Computed values

Q: What does ωB97M-V//ωB97X-D3(BJ) give for electron-impact cracking of SiCl2(OH2) gas to SiCl2⁺ + H2O + 2e⁻ (remark: not checked against measurements)?
A: The thermochemical threshold Eth(0 K) is 10.10 eV.

Q: What does r²SCAN-D4//ωB97X-D3(BJ) give for dissociative ionization of gas-phase H3PO3 by electron impact to give PO(OH)2⁺ + H + 2e⁻ (parent molecule: phosphonic acid) (remark: not checked against measurements)?
A: The thermochemical threshold Eth(0 K) is 11.87 eV.

Task: estimate the CCSD(T)//ωB97X-D3(BJ) result for dissociative ionization of gas-phase ZnF(OH) by electron impact to give Zn(OH)⁺ + F + 2e⁻ (remark: not checked against measurements).
Answer: thermochemical threshold Eth(0 K) 13.98 eV

Q: What does PBE0-D3(BJ)//ωB97X-D3(BJ) give for the gas-phase dissociative electron attachment e⁻ + TiCp(NH2)2 → Ti(NH2)2⁻ + Cp (remark: not checked against measurements)?
A: The thermochemical threshold Eth(0 K) is 3.82 eV.

Q: What does PBE0-D3(BJ)//ωB97X-D3(BJ) give for the fragmentation of an isolated TaF5(NH3) molecule into TaF5⁻ and NH3 upon electron attachment (remark: not checked against measurements)?
A: The thermochemical threshold Eth(0 K) is 0.17 eV.

Task: estimate the r²SCAN-D4//ωB97X-D3(BJ) result for the gas-phase dissociative electron attachment e⁻ + Ir(hfac)(C2H4)2 → Ir(C2H4)2⁻ + hfac (hfac: hexafluoroacetylacetonato) (remark: not checked against measurements).
Answer: thermochemical threshold Eth(0 K) 3.32 eV

Q: What does B2GP-PLYP-D3(BJ)//ωB97X-D3(BJ) give for electron-impact ion-pair formation from gas-phase BClI2 giving BI2⁺ and Cl⁻ (remark: not checked against measurements)?
A: The thermochemical threshold Eth(0 K) is 8.10 eV.

Q: What does B2GP-PLYP-D3(BJ)//ωB97X-D3(BJ) give for the gas-phase ion-pair formation e⁻ + ZrClI → ZrI⁺ + Cl⁻ + e⁻ (remark: not checked against measurements)?
A: The thermochemical threshold Eth(0 K) is 8.22 eV.

Q: What does r²SCAN-D4//ωB97X-D3(BJ) give for the gas-phase dissociative electron attachment e⁻ + Hf(MeCp)(NMe2)2 → Hf(MeCp)(NMe2) + NMe2⁻ (remark: not checked against measurements; a ground state's spin is unsure)?
A: The thermochemical threshold Eth(0 K) is 3.50 eV.

Q: What does r²SCAN-D4//ωB97X-D3(BJ) give for the gas-phase dissociative electron attachment e⁻ + VEtCl3 → VCl3 + C2H5⁻ (remark: not checked against measurements)?
A: The thermochemical threshold Eth(0 K) is 2.26 eV.

Task: estimate the PBE0-D3(BJ)//ωB97X-D3(BJ) result for the gas-phase dissociative ionization e⁻ + ZrF3 → ZrF2 + F⁺ + 2 e⁻ (remark: not checked against measurements; a ground state's spin is unsure).
Answer: thermochemical threshold Eth(0 K) 24.20 eV

Task: estimate the B2GP-PLYP-D3(BJ)//ωB97X-D3(BJ) result for the gas-phase dissociative electron attachment e⁻ + AlF3(C2H4) → AlF2(C2H4) + F⁻ (remark: not checked against measurements).
Answer: thermochemical threshold Eth(0 K) 2.89 eV

Q: What does CCSD(T)//ωB97X-D3(BJ) give for the gas-phase dissociative ionization e⁻ + InMe(SiH3) → In(SiH3) + CH3⁺ + 2 e⁻ (remark: not checked against measurements)?
A: The thermochemical threshold Eth(0 K) is 11.00 eV.

Q: What does PBE0-D3(BJ)//ωB97X-D3(BJ) give for the gas-phase ion-pair formation e⁻ + RhCp(NH3) → Rh(NH3)⁺ + Cp⁻ + e⁻ (remark: not checked against measurements)?
A: The thermochemical threshold Eth(0 K) is 7.60 eV.

Task: estimate the CCSD(T)//ωB97X-D3(BJ) result for the gas-phase ion-pair formation e⁻ + SnH2(PMe3) → SnH(PMe3)⁺ + H⁻ + e⁻ (remark: not checked against measurements).
Answer: thermochemical threshold Eth(0 K) 7.88 eV

Task: estimate the CCSD(T)//ωB97X-D3(BJ) result for the gas-phase dissociative electron attachment e⁻ + ZnH(OiPr) → ZnH⁻ + OiPr (remark: not checked against measurements).
Answer: thermochemical threshold Eth(0 K) 3.21 eV

Task: estimate the r²SCAN-D4//ωB97X-D3(BJ) result for the gas-phase dissociative electron attachment e⁻ + BEt → B⁻ + C2H5 (remark: not checked against measurements).
Answer: thermochemical threshold Eth(0 K) 2.91 eV

Q: What does PBE0-D3(BJ)//ωB97X-D3(BJ) give for the electron-induced heterolytic cleavage MoH2F → MoH2⁺ + F⁻ with isomerization of the cation in the gas phase (remark: not checked against measurements)?
A: The thermochemical threshold Eth(0 K) is 8.95 eV.

Task: estimate the B2GP-PLYP-D3(BJ)//ωB97X-D3(BJ) result for the gas-phase dissociative ionization e⁻ + Hf(NMe2)(OH)3 → Hf(NMe2)(OH)2 + OH⁺ + 2 e⁻ (remark: not checked against measurements).
Answer: thermochemical threshold Eth(0 K) 18.58 eV

Q: What does r²SCAN-D4//ωB97X-D3(BJ) give for electron-impact ion-pair formation from gas-phase SiF2Br2 giving SiFBr2⁺ and F⁻ (remark: not checked against measurements)?
A: The thermochemical threshold Eth(0 K) is 11.19 eV.

Q: What does B2GP-PLYP-D3(BJ)//ωB97X-D3(BJ) give for the gas-phase dissociative ionization e⁻ + PdO(OH) → Pd(OH) + O⁺ + 2 e⁻ (remark: not checked against measurements)?
A: The thermochemical threshold Eth(0 K) is 16.18 eV.

Task: estimate the PBE0-D3(BJ)//ωB97X-D3(BJ) result for the gas-phase dissociative electron attachment e⁻ + n-C3F7I → CF2ICF2⁻ (as loosely held pieces) + CF3 (parent molecule: heptafluoro-1-iodopropane) (remark: not checked against measurements).
Answer: thermochemical threshold Eth(0 K) 0.60 eV

Task: estimate the r²SCAN-D4//ωB97X-D3(BJ) result for the gas-phase dissociative electron attachment e⁻ + SnH3Et → SnH2Et⁻ + H (remark: not checked against measurements).
Answer: thermochemical threshold Eth(0 K) 1.39 eV

Q: What does B2GP-PLYP-D3(BJ)//ωB97X-D3(BJ) give for the gas-phase dissociative ionization e⁻ + Pd(allyl)H → PdH⁺ + allyl + 2 e⁻ (remark: not checked against measurements)?
A: The thermochemical threshold Eth(0 K) is 10.98 eV.